Computed values

formula	symmetry	method	formation energy per atom [eV atom⁻¹]
GeN$_{4}$Sn$_{2}$	I-42d, no. 122	MACE-MPA-0 (machine-learned potential)	0.14